Calculated properties

formula, case, theory, remark, result
amorphous In-Ga-Zn-O (In:Ga:Zn = 4:2:3), "O atom (bonded to 1 In, 2 Ga and 1 Zn; 2.89 Å from the defect) at an O vacancy (charge 0; the missing O was bonded to 1 In, 1 Ga and 1 Zn; nearest metals Ga at 1.5 Å, Zn at 1.6 Å, In at 2.1 Å, In at 3.2 Å and In at 3.4 Å)", r2SCAN, such values missed their lab check; a learned potential made the glass, ¹⁷O quadrupolar coupling constant C_Q -2.00 MHz; EFG tensor asymmetry 0.80
amorphous In-Ga-Zn-O (In:Ga:Zn = 2:2:1), "O atom (bonded to 2 In and 1 Ga; 3.15 Å from the defect) at interstitial H (charge -1; as H on metal; nearest metals In at 1.9 Å, In at 1.9 Å, Zn at 3.0 Å, Ga at 3.3 Å and In at 3.4 Å)", HSE06 on r²SCAN geometries, such values missed their lab check; a learned potential made the glass; usually not the lowest form at this charge, ¹⁷O quadrupolar coupling constant C_Q 2.92 MHz
amorphous In-Ga-Zn-O (In:Ga:Zn = 5:1:6), "O atom (bonded to 1 In and 3 Zn at 1.95 to 2.30 Å), non-defective cell, melt-quench realization 4", LAK on r²SCAN geometries, such values missed their lab check; a learned potential made the glass, ¹⁷O quadrupolar coupling constant C_Q -1.03 MHz
amorphous Ga2O3, "O atom (bonded to 2 Ga; to 3 Ga without the defect; 3.30 Å from the defect) at interstitial H (charge -1; as a hydroxyl; nearest metals Ga at 2.2 Å, Ga at 2.7 Å, Ga at 3.0 Å, Ga at 3.2 Å and Ga at 3.3 Å)", r2SCAN, "such values missed their lab check; a learned potential made the glass; metals trap two of the electrons, and in HSE06 such forms are almost never as stable as charge +1; includes a lasting rearrangement of the glass", ¹⁷O quadrupolar coupling constant C_Q 6.43 MHz; EFG tensor asymmetry 0.60
amorphous In-Ga oxide (In:Ga = 3:1), "O atom (bonded to 3 In and 1 Ga; 2.93 Å from the defect) at an O vacancy (charge 0; the missing O was bonded to 2 In and 2 Ga; nearest metals Ga at 1.8 Å, In at 1.9 Å, Ga at 2.2 Å, In at 2.7 Å and Ga at 3.3 Å)", LAK on r²SCAN geometries, "such values missed their lab check; a learned potential made the glass; it may ionize in a larger cell; the sign means little, as η is near 1", ¹⁷O quadrupolar coupling constant C_Q -3.87 MHz
amorphous In-Ga-Zn-O (In:Ga:Zn = 1:3:2), "O atom (bonded to 1 In and 2 Ga; 1.74 Å from the defect) at interstitial H (charge -1; as a hydroxyl; nearest metals Zn at 2.4 Å, In at 2.7 Å, In at 2.8 Å, Ga at 2.8 Å and Ga at 3.0 Å)", LAK on r²SCAN geometries, "such values missed their lab check; a learned potential made the glass; it may ionize in a larger cell; metals trap two of the electrons, and in HSE06 such forms are almost never as stable as charge +1; the sign means little, as η is near 1", ¹⁷O quadrupolar coupling constant C_Q -3.36 MHz
amorphous In-Ga-Zn-O (In:Ga:Zn = 2:1:1), "O atom (bonded to 1 In and 2 Ga at 1.80 to 2.20 Å), non-defective cell, melt-quench realization 5", r2SCAN, such values missed their lab check; a learned potential made the glass, ¹⁷O quadrupolar coupling constant C_Q 5.08 MHz; EFG tensor asymmetry 0.44
a-InGaZnO4 at a low density of 5.24 g/cm³, "O atom (bonded to 1 In, 1 Ga and 1 Zn; 3.10 Å from the defect) at an O vacancy (charge 0; the missing O was bonded to 2 In and 1 Ga; nearest metals In at 2.4 Å, In at 2.5 Å, Ga at 3.1 Å, Ga at 3.4 Å and In at 3.5 Å)", LAK on r²SCAN geometries, such values missed their lab check; a learned potential made the glass, ¹⁷O quadrupolar coupling constant C_Q 5.01 MHz
amorphous In-Ga oxide (In:Ga = 1:5), "O atom (bonded to 2 In and 2 Ga; 3.35 Å from the defect) at interstitial H (charge -1; as a hydroxyl; nearest metals Ga at 2.5 Å, Ga at 2.5 Å, Ga at 2.7 Å, Ga at 3.0 Å and Ga at 3.1 Å)", r2SCAN, "such values missed their lab check; a learned potential made the glass; metals trap two of the electrons, and in HSE06 such forms are almost never as stable as charge +1; includes a lasting rearrangement of the glass", ¹⁷O quadrupolar coupling constant C_Q 2.17 MHz; EFG tensor asymmetry 0.43
amorphous In-Ga-Zn-O (In:Ga:Zn = 1:1:2), "O atom (bonded to 1 In and 2 Ga; 3.37 Å from the defect) at interstitial H (charge +1; as a hydroxyl; nearest metals Zn at 2.2 Å, Zn at 2.5 Å, In at 2.6 Å, In at 2.8 Å and In at 2.8 Å)", LAK on r²SCAN geometries, such values missed their lab check; a learned potential made the glass, ¹⁷O quadrupolar coupling constant C_Q -3.72 MHz
amorphous In-Ga-Zn oxide (In:Ga:Zn = 10:1:1), "O atom (neighbours Zn at 2.00 Å (which has 4 O), Zn at 2.08 Å (5 O), In at 2.11 Å (4 O), In at 2.15 Å (4 O); 2.41 Å from the defect) at an O vacancy holding one H (charge +1; as H on metal; the missing O was bonded to 4 In; nearest metals In at 2.2 Å, In at 2.2 Å, In at 2.5 Å, In at 3.1 Å and Zn at 3.4 Å)", HSE06 on r²SCAN geometries, such values missed their lab check; a learned potential made the glass, ¹⁷O quadrupolar coupling constant C_Q 2.23 MHz; EFG tensor asymmetry 0.49
amorphous In-Ga-Zn-O (In:Ga:Zn = 3:1:1), "O atom (bonded to 2 In and 1 Zn; 3.79 Å from the defect) at an O vacancy (charge +2; the missing O was bonded to 2 In and 1 Zn; nearest metals In at 2.6 Å, In at 2.6 Å, Zn at 2.9 Å, Ga at 3.1 Å and In at 3.5 Å)", HSE06 on r²SCAN geometries, such values missed their lab check; a learned potential made the glass; includes a lasting rearrangement of the glass, ¹⁷O quadrupolar coupling constant C_Q 4.85 MHz
amorphous In-Zn oxide (In:Zn = 2:1), "O atom (bonded to 4 In; 3.62 Å from the defect) at interstitial H (charge -1; as a hydroxyl; nearest metals Zn at 2.6 Å, In at 2.7 Å, In at 2.8 Å, Zn at 2.9 Å and In at 3.1 Å)", LAK on r²SCAN geometries, "such values missed their lab check; a learned potential made the glass; it may ionize in a larger cell; metals trap two of the electrons, and in HSE06 such forms are almost never as stable as charge +1", ¹⁷O quadrupolar coupling constant C_Q -1.58 MHz
"indium zinc oxide (amorphous, 1 In per 1 Zn)", "O atom (bonded to 4 In at 2.09 to 2.45 Å), non-defective cell, melt-quench realization 3", HSE06 on r²SCAN geometries, such values missed their lab check; a learned potential made the glass, ¹⁷O quadrupolar coupling constant C_Q -2.26 MHz
amorphous In-Ga-Zn-O (In:Ga:Zn = 2:1:3), "O atom (bonded to 2 In, 1 Ga and 1 Zn; 2.97 Å from the defect) at interstitial H (charge +1; as a hydroxyl; nearest metals Zn at 2.5 Å, In at 2.7 Å, In at 2.7 Å, In at 2.7 Å and Zn at 2.9 Å)", LAK on r²SCAN geometries, such values missed their lab check; a learned potential made the glass; includes a lasting rearrangement of the glass, ¹⁷O quadrupolar coupling constant C_Q 2.20 MHz
"gallium zinc oxide (amorphous, 1 Ga per 1 Zn)", "O atom (bonded to 2 Ga and 1 Zn; 2.73 Å from the defect) (the higher in coupling of 2 such) at an O vacancy holding two H (charge 0; as two H on metals; the missing O was bonded to 2 Ga and 2 Zn; nearest metals Ga at 1.9 Å, Zn at 2.3 Å, Zn at 2.7 Å, Zn at 3.0 Å and Ga at 3.0 Å)", HSE06 on r²SCAN geometries, such values missed their lab check; a learned potential made the glass, ¹⁷O quadrupolar coupling constant C_Q 6.41 MHz
"indium zinc oxide (amorphous, 1 In per 3 Zn)", "O atom (bonded to 1 In and 3 Zn; 2.64 Å from the defect) at interstitial H (charge -1; as a hydroxyl; nearest metals Zn at 2.2 Å, Zn at 2.3 Å, In at 2.5 Å, In at 2.6 Å and In at 2.6 Å)", HSE06 on r²SCAN geometries, "such values missed their lab check; a learned potential made the glass; it may ionize in a larger cell; metals trap two of the electrons, and in HSE06 such forms are almost never as stable as charge +1; includes a lasting rearrangement of the glass", ¹⁷O quadrupolar coupling constant C_Q -1.25 MHz
"indium zinc oxide (amorphous, 1 In per 2 Zn)", "O atom (bonded to 4 Zn at 1.88 to 2.28 Å), non-defective cell, melt-quench realization 1", LAK on r²SCAN geometries, such values missed their lab check; a learned potential made the glass, ¹⁷O quadrupolar coupling constant C_Q 2.49 MHz
amorphous In-Ga-Zn-O (In:Ga:Zn = 2:1:2), "O atom (bonded to 2 In and 2 Zn; 2.80 Å from the defect) (the higher in coupling of 2 such) at an O vacancy (charge +2; the missing O was bonded to 1 Ga and 3 Zn; nearest metals Ga at 1.8 Å, Zn at 2.0 Å, Zn at 2.2 Å, Zn at 2.7 Å and In at 3.6 Å)", r2SCAN, such values missed their lab check; a learned potential made the glass, ¹⁷O quadrupolar coupling constant C_Q 3.47 MHz; EFG tensor asymmetry 0.27
"indium gallium oxide (amorphous, 1 In per 2 Ga)", "O atom (bonded to 1 In and 2 Ga at 1.84 to 2.17 Å) (the higher in coupling of 2 such), non-defective cell, melt-quench realization 1", r²SCAN with semicore states, such values missed their lab check; a learned potential made the glass, ¹⁷O quadrupolar coupling constant C_Q 4.38 MHz
amorphous In-Ga-Zn-O (In:Ga:Zn = 3:1:2), "O atom (bonded to 3 In and 1 Zn; 3.88 Å from the defect) at an O vacancy holding one H (charge -1; as H on metal; the missing O was bonded to 2 In and 1 Ga; nearest metals Ga at 1.8 Å, In at 2.2 Å, In at 2.4 Å, Ga at 3.4 Å and Zn at 3.5 Å)", r2SCAN, "such values missed their lab check; a learned potential made the glass; it may ionize in a larger cell; metals trap two of the electrons, and in HSE06 such forms are almost never as stable as charge +1", ¹⁷O quadrupolar coupling constant C_Q -1.45 MHz; EFG tensor asymmetry 0.50
amorphous In-Ga-Zn oxide (In:Ga:Zn = 5:1:3), "O atom (bonded to 1 Ga and 2 Zn; 2.49 Å from the defect) at interstitial H (charge +1; as a hydroxyl; nearest metals Zn at 2.4 Å, In at 2.7 Å, Ga at 2.8 Å, In at 2.8 Å and Zn at 3.0 Å)", r2SCAN, such values missed their lab check; a learned potential made the glass, ¹⁷O quadrupolar coupling constant C_Q 4.54 MHz; EFG tensor asymmetry 0.60
amorphous In-Ga-Zn oxide (In:Ga:Zn = 1:4:1), "O atom (of a hydroxyl; neighbours In at 2.16 Å (which has 6 O), In at 2.45 Å (6 O); H at 0.970 Å; 0.97 Å from the defect) at interstitial H (charge +1; as a hydroxyl; nearest metals In at 2.5 Å, In at 2.7 Å, Ga at 3.0 Å, In at 3.2 Å and In at 3.3 Å)", LAK on r²SCAN geometries, "such values missed their lab check; a learned potential made the glass; the sign means little, as η is near 1", ¹⁷O quadrupolar coupling constant C_Q -6.61 MHz; EFG tensor asymmetry 0.94
amorphous In-Ga oxide (In:Ga = 1:1), "O atom (bonded to 1 In and 2 Ga; 2.62 Å from the defect) at interstitial H (charge -1; as a hydroxyl; nearest metals Ga at 2.5 Å, Ga at 2.5 Å, Ga at 2.5 Å, In at 2.5 Å and Ga at 3.1 Å)", r2SCAN, "such values missed their lab check; a learned potential made the glass; metals trap two of the electrons, and in HSE06 such forms are almost never as stable as charge +1; includes a lasting rearrangement of the glass", ¹⁷O quadrupolar coupling constant C_Q 3.16 MHz; EFG tensor asymmetry 0.37
amorphous Ga-Zn oxide (Ga:Zn = 2:1), "O atom (bonded to 2 Ga and 1 Zn; 3.88 Å from the defect) at interstitial H (charge +1; as a hydroxyl; nearest metals Zn at 2.2 Å, Zn at 2.4 Å, Zn at 2.5 Å, Ga at 2.7 Å and Zn at 2.9 Å)", LAK on r²SCAN geometries, such values missed their lab check; a learned potential made the glass, ¹⁷O quadrupolar coupling constant C_Q 4.03 MHz
amorphous Ga-Zn oxide (Ga:Zn = 5:1), "O atom (bonded to 2 Ga and 1 Zn; to 3 Ga and 1 Zn without the defect; 1.41 Å from the defect) at interstitial H (charge +1; as a hydroxyl; nearest metals Ga at 2.3 Å, Ga at 2.4 Å, Zn at 2.4 Å, Ga at 2.7 Å and Ga at 2.8 Å)", r2SCAN, such values missed their lab check; a learned potential made the glass, ¹⁷O quadrupolar coupling constant C_Q 2.39 MHz; EFG tensor asymmetry 0.76
non-crystalline In2O3, "O atom (bonded to 3 In at 2.01 to 2.10 Å), non-defective cell, melt-quench realization 1", r2SCAN, such values missed their lab check; a learned potential made the glass, ¹⁷O quadrupolar coupling constant C_Q 6.40 MHz; EFG tensor asymmetry 0.12
"indium gallium oxide (amorphous, 2 In per 1 Ga)", "O atom (bonded to 1 In and 2 Ga at 1.83 to 2.17 Å), non-defective cell, melt-quench realization 1", r²SCAN with semicore states, such values missed their lab check; a learned potential made the glass, ¹⁷O quadrupolar coupling constant C_Q 5.87 MHz
amorphous In-Ga-Zn-O (In:Ga:Zn = 1:3:6), "O atom (bonded to 1 In, 1 Ga and 1 Zn; 3.21 Å from the defect) at an O vacancy holding one H (charge +1; as H on metal; the missing O was bonded to 1 In, 2 Ga and 1 Zn; nearest metals Ga at 1.8 Å, Zn at 1.9 Å, In at 2.6 Å, Ga at 2.9 Å and Ga at 3.3 Å)", HSE06 on r²SCAN geometries, such values missed their lab check; a learned potential made the glass; includes a lasting rearrangement of the glass, ¹⁷O quadrupolar coupling constant C_Q 6.32 MHz
amorphous Ga-Zn oxide (Ga:Zn = 1:2), "O atom (bonded to 1 Ga and 3 Zn; 3.58 Å from the defect) at interstitial H (charge -1; as a hydroxyl; nearest metals Zn at 2.5 Å, Zn at 2.7 Å, Zn at 2.8 Å, Ga at 2.9 Å and Ga at 3.0 Å)", r2SCAN, "such values missed their lab check; a learned potential made the glass; it may ionize in a larger cell; metals trap two of the electrons, and in HSE06 such forms are almost never as stable as charge +1", ¹⁷O quadrupolar coupling constant C_Q -1.79 MHz; EFG tensor asymmetry 0.88
"indium zinc oxide (amorphous, 1 In per 5 Zn)", "O atom (bonded to 4 Zn; 3.27 Å from the defect) (the lower in coupling of 2 such) at an O vacancy (charge +2; the missing O was bonded to 4 Zn; nearest metals Zn at 1.9 Å, Zn at 2.3 Å, Zn at 2.3 Å, Zn at 2.6 Å and Zn at 3.1 Å)", HSE06 on r²SCAN geometries, such values missed their lab check; a learned potential made the glass, ¹⁷O quadrupolar coupling constant C_Q -1.90 MHz
amorphous In-Ga-Zn-O (In:Ga:Zn = 2:3:1), "O atom (bonded to 3 Ga; 2.86 Å from the defect) at interstitial H (charge -1; as a hydroxyl; nearest metals Zn at 2.5 Å, Ga at 2.6 Å, In at 2.8 Å, In at 2.9 Å and In at 3.0 Å)", r2SCAN, "such values missed their lab check; a learned potential made the glass; metals trap two of the electrons, and in HSE06 such forms are almost never as stable as charge +1; includes a lasting rearrangement of the glass", ¹⁷O quadrupolar coupling constant C_Q 5.35 MHz; EFG tensor asymmetry 0.02